Calculated properties

According to rev-vdW-DF2, NiCp(NO) adsorbed on Ni/Si-terminated NiSi(111) precovered with 1.9 (Cp) per nm² (1.54 nm² cell) has a Bader net charge Q_ads of -2.11 e, a work-function difference between the surface with and without the adsorbate of -0.01 eV and a wavenumber of the stiffest harmonic adsorbate mode of 3150 cm⁻¹.
According to rev-vdW-DF2, Ni(CH3CH(CH3)NC(CH3)NC(CH3)CH3)(iPr-amd) adsorbed on Al-terminated NiAl(100) (iPr-amd: N,N'-diisopropylacetamidinate) has a Bader net charge Q_ads of -3.43 e, a ΔΦ upon adsorption (1 adsorbate per 1.49 nm²) of -1.18 eV and a wavenumber of the stiffest harmonic adsorbate mode of 3075 cm⁻¹.
At the rev-vdW-DF2 level, adsorbed NH2NH on Ir(111) (cyclopentadienyl precoverage 1.9 nm⁻²) (1.61 nm² cell) (remark: the layer has a lower arrangement that the search missed) shows a Bader net charge Q_ads of -0.18 e, a work-function difference between the surface with and without the adsorbate of -0.45 eV and a wavenumber of the stiffest harmonic adsorbate mode of 3351 cm⁻¹.
According to rev-vdW-DF2, Al(C2H5)3 adsorbed on Al-terminated Al3Ta(110) precovered with 8.6 CH3O per nm² (1.4 nm² cell) (remark: the layer has a lower arrangement that the search missed) has a Bader net charge Q_ads of 0.00 e, a work-function difference between the surface with and without the adsorbate of 0.11 eV and a wavenumber of the stiffest harmonic adsorbate mode of 2987 cm⁻¹.
At the rev-vdW-DF2 level, Co(Me-amd)2 adsorbed on Si-terminated CoSi2(111) precovered with 2.7 N(CH3)2 per nm² (1.49 nm² cell, Me-amd: N,N'-dimethylacetamidinate) (remark: an adsorbed state may be short-lived) shows a Bader net charge Q_ads of -1.29 e, a work-function difference between the surface with and without the adsorbate of -0.83 eV and a wavenumber of the stiffest harmonic adsorbate mode of 3080 cm⁻¹.
At the r2SCAN+rVV10 level, SiHMe3 adsorbed on amorphous HfO2 with 6.7 F per nm² (coverage 0.84 per nm², intact) (remark: one small patch, and a learned potential made the glass; the surface is metastable, as it has a lower form) shows a sum of the net atomic Bader charges over the adsorbate of 0.06 e and an adsorbate-induced shift of the vacuum level of -0.63 eV.
At the rev-vdW-DF2 level, Rh(CH2CHCHCH2)Cp adsorbed on Rh(111) precovered with 5.7 NH per nm² (1.57 nm² cell) shows a Bader net charge Q_ads of -0.18 e, a work-function difference between the surface with and without the adsorbate of -0.25 eV and a wavenumber of the stiffest harmonic adsorbate mode of 3105 cm⁻¹.
According to r2SCAN+rVV10, NH2 adsorbed on bare tetragonal SrTiO3(001), SrO-ended (coverage 0.83 per nm², intact) (remark: the real surface's reconstruction is left out) has a sum of the net atomic Bader charges over the adsorbate of -0.25 e, an adsorbate-induced shift of the vacuum level of 0.19 eV and an adsorbate magnetic moment, Hirshfeld spin analysis, magnitude of 0.68 μB.